compound; space group; system; method; calculated band gap Eg [eV]; measured
MoZr2C; P-6m2; -; HISS; 0.0; -
In3Sc2Sr; P4/mmm; on the lattice of CaSc2In3; HISS; 0.0; -
kotulskite (PdTe); P63/mmc; +2.4% uniaxial strain along [1-100]; HSE12; 0.0; unstrained PdTe (NiAs type, P63/mmc): band gap = 0 eV (a metal, no gap)
Zr3S4Te2; P3m1; -; HSE06+D3(BJ); 0.0; -
AuRb5I4; I4/mmm; +1.5% biaxial strain in the (001) plane; PBEsol; 3.0; -
PtMoTi4; P4/mmm; -; HSE03; 0.0; -
AuAg2LiNa2C6; C2; -; HSE06; 3.2; -
Ac2SeSBr2; P-4m2; +1% biaxial strain in the (001) plane; HSE06; 3.9; -
Tl2Se3; C2/c; -; HSE06; 0.0; -
TaCr2; Fd-3m; +1.5% biaxial strain in the (111) plane; r²SCAN; 0.0; -
Ta3NbCN3; P3m1; -; HSE06; 0.0; -
Hg4MgS4Se; R3m; -; PBEsol; 0.0; -
PtAgNaCl6; P312; -; HSE06; 2.5; -
LiCuSe; F-43m; on the lattice of LiCuS; DD-r2SCANH; 2.2; -
Mn2CoAl; F-43m; +1.5% shear strain between [110] and [001]; HSE06; 0.0; -
AgScMg2; F-43m; -; WC; 0.0; -
Al2AuAgO4; P-6m2; +3% uniaxial strain along [0001], other dimensions held; r2SCAN+D3(BJ); 0.5; -
SnHf3; Pm-3m; -; HISS; 0.0; -
CaSc2ZrO6; R3; +2.4% shear strain between [11-20] and [0001]; HSE06; 6.1; -
Li2GeSe3; Imm2; -; HSE12s+SOC; 1.5; -
PdPt; P-6m2; -; TPSS; 0.0; -
AlInSbBi; Pmm2; -2.4% biaxial strain in the (010) plane; HSE06; 0.2; -
Cu2SrMg; P63/mmc; -; SG4; 0.0; -
NbHf2C3; P-3m1; -0.8% uniaxial strain along [0001]; HSE06; 0.0; -